1. missing oxygen atom in amorphous In-Ga-Zn oxide with In, Ga and Zn in the atomic ratio 3:2:1: DD-PBE0 + transition-state theory with r2SCAN prefactors (remark: a learned potential made the glass; not checked against measurements) standard deviation over samples of the activation energy of the defect's diffusivity (charge +2, 100 to 400 °C) 0.19 eV
2. the reaction CH3C(CH)O* → CH2C(CH)O* + H* on Si-terminated NiSi2(111): harmonic transition-state theory on RPBE//rev-vdW-DF2 log10 of the forward rate constant in s⁻¹ (200 °C) -0.7, log10 of the forward rate constant in s⁻¹ (300 °C) 1.5, log10 of the forward rate constant in s⁻¹ (400 °C) 3.1, log10 of the backward rate constant in s⁻¹ (300 °C, per site at unit coverages) 10.0
3. aqueous Si-O scission with the HF/H3O⁺ pair as the etchant (Si(OSiH3)2Cl-OSiH3 cluster for SiO2), microsolvated by 3 additional H2O, c(preassociated etchant) = 1 mol/L, associative path: LC-ωPBE-D3(BJ)/SMD//B3LYP-D4 (remark: this method missed its lab check) Gibbs energy barrier at 25 °C (largest rise from the reactants or any minimum reached first) 74.3 kJ/mol, log10 of the Eyring rate per bond in s⁻¹ (25 °C, 1 mol/L of preassociated etchant) -0.2
4. Cu-Al compound Cu3Al [Pmmn], stoichiometric composition, lattice parameter a smaller than b: PBEsol + transition-state theory with r2SCAN vibrations (remark: the same calculation in r2SCAN missed its lab check on diffusion in compounds; leaves out a mechanism that could be faster; a lower path may exist) Arrhenius activation energy at 300 °C of the net-transport (not tracer) diffusivity of Cu (along c) 1.99 eV, log10 of the net-transport (not tracer) diffusivity of Cu in cm²/s at 100 °C (along c) -28.2, log10 of the net-transport (not tracer) diffusivity of Cu in cm²/s at 300 °C (along c) -18.8, log10 of the net-transport (not tracer) diffusivity of Cu in cm²/s at 400 °C (along c) -16.2
5. titanium silicide TiSi [Pnma], nitrogen trapped by the titanium vacancy: PBEsol on rescaled r2SCAN geometries (remark: not checked against measurements) log10 of the vacancies per host atom needed to trap half of the N (100 °C) -8.5, log10 of the vacancies per host atom needed to trap half of the N (400 °C) -4.7, log10 of the vacancies per host atom needed to trap half of the N (800 °C) -3.0
6. decomposition of surface-bound Zn(C2H5)Cl to surface-bound Zn(C2H5) and chlorine adatom on W(110): optB88-vdW//rev-vdW-DF2 (remark: the same calculation in rev-vdW-DF2 missed its lab check; no saddle, as the path falls straight to the products; a reactant or product has no intact minimum) energy of the proposed path's top relative to the gas-phase reactant -1.53 eV
7. β-Si3N4(0001) surface with 6.0 NH2/nm² and 6.0 NH/nm², reaction N-Hf(NH2)(NEtMe)2* + NH3 → N-Hf(NH2)2(NEtMe)* + HNEtMe (co-reactant's ligand exchange; following N-H* + Hf(NEtMe)4 → N-Hf(NEtMe)3* + HNEtMe and then N-Hf(NEtMe)3* + NH3 → N-Hf(NH2)(NEtMe)2* + HNEtMe; the grafted Hf is bonded to one NH and one NH2 of the surface), 1.50 nm² surface cell: transition-state theory on ωB97M-V//r2SCAN+rVV10 (remark: r2SCAN+rVV10 missed its lab check on barriers; the products lie above the transition state) log10 of the rate constant of crossing the barrier in s⁻¹ (from the adsorbed state, 300 °C) 4.6, log10 of the rate constant of crossing the barrier in s⁻¹ (from the adsorbed state, 400 °C) 5.8
8. SiMe3(NHSiMe3) adsorbed on bare α-Al2O3(0001), molecular adsorption, coverage 0.73 nm⁻²: r2SCAN+rVV10 (remark: not checked against measurements) adsorption energy (negative if bound) -1.92 eV
9. nickel silicide NiSi [Pnma], Fe_{Si} center: r2SCAN meta-GGA relaxation volume (192-site supercell) 0.8 Å³, distance from the defect atom to the nearest Ni atom 2.40 Å, displacement of the Fe defect atom from the center of its site 0.16 Å, Bader charge of the Fe defect atom 0.58 e, local magnetic moment of the Fe defect atom along the cell's 3.17 μB
10. ZB GaAs, vacancy-assisted diffusion of substitutional P on As sites, path: the lowest for long-range travel, charge +1: DFT (PBEsol) (remark: a rival form or path lies close; the same calculation in r2SCAN missed its lab check) lowest principal value of the saddle's elastic dipole less the ground state's orientation average (positive if it expands the crystal) -5.2 eV, middle principal value of the saddle's elastic dipole less the ground state's orientation average (positive if it expands the crystal) -1.4 eV, highest principal value of the saddle's elastic dipole less the ground state's orientation average (positive if it expands the crystal) 13.7 eV
11. the gas-phase dissociative electron attachment e⁻ + MoCpCl(CO)3 → MoCpCl(CO)2⁻ + CO: r2SCAN-D4//ωB97X-D3(BJ) (remark: not checked against measurements) thermochemical threshold energy at 0 K -0.87 eV
12. amorphous In-Ga oxide (In:Ga = 1:1), 12 O atoms (those within 4 Å of the defect) at an O vacancy (charge +2; the missing O was bonded to 1 In and 2 Ga; nearest metals Ga at 1.8 Å, In at 2.3 Å, Ga at 2.7 Å, Ga at 2.8 Å and In at 3.2 Å): r2SCAN meta-GGA (remark: not checked against measurements; a learned potential made the glass; includes a lasting rearrangement of the glass; without the cell's charged background, about 0.2 eV higher per unit of positive charge) mean initial-state O 1s binding-energy shift (relative to the same atoms without the defect) -0.02 eV